Formula & Symmetry & Case & Method & Remark & Result \\
\hline
Mn3Sn & P63/mmc, No. 194 & - & PBE & doubtful & density of states within about 0.2 eV of the Fermi level 0.897 states/eV per atom; spin polarisation near the Fermi level 10.57 % \\
HfN3WZr (010) & Imm2, No. 44 & 6.7 Å thick & PBE & - & theoretical band gap 0.00 eV \\
Na2In3Pb3 & Pmmm & - & PBEsol & - & density of states within about 0.4 eV of the Fermi level 0.502 states/eV per atom \\
AsCa2 (100) & I4/mmm, No. 139 & 9.2 Å thick & PBE & - & surface energy 0.53 J/m² \\
B19 IrW (001) & - & 9.7 Å thick & PET-MAD-S 1.6 (machine-learned potential) & - & surface energy 2.78 J/m² \\
CdHgS2 & - & (11-20) film, about 8 Å thick & HSE06 & - & theoretical smallest direct gap 2.323 eV \\
ilmenite CdO3Sn (11-20) & - & 11.0 Å thick & r2SCAN+D3(BJ) & - & electron affinity 5.43 eV \\
In2Ga3P2As3 & Imm2 & (010) surface, 4.1 Å film & LDA & - & ionization potential 5.07 eV \\
YAlO3 & R32 & - & LDA & - & mean electron effective mass 0.47 electron masses \\
C3MoSi2 & P3m1, No. 156 & neutral Si on the C site (Si_{C}) (next to 3 Mo and 1 Si), 24-atom supercell & optB86b-vdW & - & density of states within about 0.4 eV of the Fermi level 0.338 states/eV per atom \\
BiSb3Se4Te2 & - & neutral Se vacancy (V_{Se}) (site 2 of 4) in a sheet, 20-atom supercell & HSE06@PBE & - & electron affinity 4.34 eV \\
N2OSiTi & Cc, No. 9 & - & SevenNet-l3i5 (machine-learned potential) & - & lowest optical phonon at the zone centre (negative if imaginary) 130.2 cm⁻¹ \\
TiVO4 & Pmn21 & (010) surface, 11.1 Å film & r2SCAN & - & work function 5.10 eV \\
CdHgSe2 & R3m & neutral Cd-on-Hg antisite, 28-atom cell, from the pure elements & PET-MAD-S 1.6 (machine-learned potential) & - & formation energy -1.02 eV \\
SiTi (010) & Cmmm, No. 65 & 12.4 Å thick & PBEsol & - & mean distance to the nearest neighbour 2.618 Å; distance between the film's outermost nuclei 10.44 Å; shortest distance between two atoms 2.617 Å \\
BiSbI6 & R3 & sheet, 3 layers & HSE06@PBE & - & ionization potential 6.49 eV \\